Calculated properties

Compound	Symmetry	Case	Theory	Remark	Result
PdSr2	I4/mmm, tetragonal	Pt dopant on a Pd site (Pt_Pd), 1 in 9	PET-OMAD-S (machine-learned potential)	-	substitution energy -0.50 eV
Ca2IrPd3Sn4	P-4m2	Sr substituting for Ca, 1 in 8	SOGGA	-	density of states within about 0.4 eV of the Fermi energy 0.478 states/eV per atom
(100) CN2Sc6 surface	C2/m, monoclinic	13.7 Å film	LDA	-	density of states within about 0.2 eV of the Fermi energy 0.744 states/eV per atom
GaPt12Sn3	P4/mmm, tetragonal	neutral Sn-on-Pt antisite (Sn_Pt) (site 2 of 5), 32-atom cell, from the pure elements	r2SCAN+SOC	doubtful: it includes the strain energy of another functional's geometry	energy of formation 2.61 eV
chalcopyrite AgGaS2	I-42d, tetragonal	W dopant on a Ga site (W_Ga), 1 in 10	r2SCAN	-	substitution energy 2.95 eV
S3TeZn4	R3m, rhombohedral	neutral Zn interstitial (Zn_i), 48-atom cell	HSE06	-	calculated widest gap in the density of states around E_F 1.088 eV; calculated HOMO-LUMO gap 1.088 eV
RhSi2Y2	-	thin film exposing the (100) face, about 13 Å thick (on the ordered crystal's own axes)	PBEsol	-	lattice parameter a 4.403 Å; unit cell dimension b 6.504 Å; avg. NN distance r_NN 2.651 Å; vertical distance between the top and bottom atoms 11.94 Å
La2AgSn2	-	(100) film, about 8 Å thick (on the ordered crystal's own axes), with Y for the outermost La	LDA	-	density of states within about 0.2 eV of the Fermi energy 0.702 states/eV per atom
Cu3La2PdSn4	C222, orthorhombic	Al dopant on a Sn site (Al_Sn) (site 2 of 3), 1 in 12	HSE06	-	density of states within about 0.4 eV of the Fermi energy 0.358 states/eV per atom
CaNi9Sr2	R3m, rhombohedral	-	SevenNet-l3i5 (machine-learned potential)	-	bulk modulus K 96 GPa
O2Sr	Cmcm, orthorhombic	Ba dopant on a Sr site (Ba_Sr), 6.25% Ba	HSE06	-	lattice parameter a 5.190 Å; unit cell dimension b 8.270 Å; lattice constant c 4.918 Å; average distance from the impurity site to the 8 nearest atoms 2.639 Å; lattice volume change on a per-atom basis 1.314 %
Al4LaSc	F-43m, cubic	Zr dopant on a Sc site (Zr_Sc), 1 in 4	LDA	-	density of states within about 0.4 eV of the Fermi energy 0.606 states/eV per atom